[PET-OMAD-S (machine-learned potential)] rhombohedral AuIrSe2 (No. 166): C44 = 12.22 GPa, ν (Hill average) = 0.389, polycrystalline P-wave velocity = 3.648 km s⁻¹, transverse wave speed cT in a polycrystalline solid = 1.554 km s⁻¹, Debye temperature from elastic constants = 187.4 K
[HSE06+D3(BJ)] triclinic Hg3Sb2BrCl (No. 1): computed energy gap = 0.31 eV
[r2SCAN+D3(BJ)-ATM] tetragonal ZrAl2Ga (No. 139): formation energy from the elements = -0.54 eV atom⁻¹
[HISS] hexagonal Mg2TiZn6 (No. 191): computed energy gap = 0.00 eV
[LDA] tetragonal Cu3AgCl4 (No. 121), -1.6% biaxial strain in the (001) plane (remark: without LO-TO splitting): highest-frequency Γ mode without LO–TO splitting = 268 cm⁻¹
[HSE06] orthorhombic Tl3VO4 (No. 44), -1.5% uniaxial strain along [100]: computed energy gap = 3.40 eV
[LDA] trigonal Zn6SeTe5 (No. 156): mh* (harmonic average over directions) = 0.222 m_e
[r²SCAN] orthorhombic CdSnAsSb (No. 24) (remark: without LO-TO splitting): highest-frequency Γ mode without LO–TO splitting = 206 cm⁻¹
[LDA] tetragonal CaHfNbIr2 (No. 119): near-Fermi-level density of states (DOS, window half-width ≈ 0.2 eV) = 0.574 states/eV per atom
[optB88-vdW] Rb2HgGeSe4 (I-42m): computed energy gap = 1.60 eV
[PET-OMat-S (machine-learned potential)] cubic SrCe3Hg4 (No. 229): transverse wave speed cT in a polycrystalline solid = 1.330 km s⁻¹, Debye temperature from elastic constants = 143.7 K
[PET-OMAD-S (machine-learned potential)] monoclinic Hf4Al2SiGe3 (No. 8): transverse wave speed cT in a polycrystalline solid = 2.567 km s⁻¹, Debye temperature from elastic constants = 329.9 K